DFT results

Calculations on P on the Se site (P$_\text{Se}$) (next to 3 W) in TaWSe$_4$ [P$\bar{6}$m2] (under +0.5% of biaxial strain in the (0001) plane, 1 in 16) with SevenNet-l3i5 (machine-learned potential) (remark: doubtful: it includes the strain energy of another functional's geometry) yield an energy of substitution of 0.47 eV.
With PBE, we obtain for In6PSb5 [P-3m1] a formation enthalpy of 0.03 eV/atom.
With PBE, we obtain for a film, in (100) orientation, of magnesium fluoride (MgF$_2$) (about 9 Å thick) a unit-cell edge length a of 3.084 Å, a length of lattice vector b of 4.684 Å, a mean nearest-neighbor separation of 1.969 Å and a height difference Δz between the highest and lowest atoms of 9.039 Å.
Calculations on a neutral Fe monovacancy (V$_\text{Fe}$) (site 1 of 4) in MnFe$_6$Co [Amm2] (32-atom cell, from the pure elements) with PBEsol yield an E$_{form}$ of 2.12 eV.
With PBEsol, we obtain for P on the S site (P$_\text{S}$) (next to 5 Pb and 1 Sn) in Pb$_5$SnS$_3$Se$_3$ [P1] (1 in 6) a unit-cell edge length a of 4.191 Å, a length of lattice vector b of 7.290 Å, a c of 11.19 Å, an avg. dopant–NN distance (6 neighbors) of 2.872 Å and a ΔV$_{atom}$/V$_{atom}$ of -1.123 %.
With HSE06@PBE, we obtain for the (110) surface of HfSnS4 [Imma] (7.8 Å film) an electron affinity (EA) of 5.12 eV.
Calculations on NbSiC$_2$(10$\bar{1}$0) surface [P6$_3$mc] (13.7 Å film) with PBEsol yield an electronic DOS in a window of about ±0.2 eV centered on the Fermi energy of 0.401 states/eV per atom.
Calculations on Sc2Cd2InGaC4 [I-42m] with PBEsol0 yield a calculated band-gap energy of 1.71 eV.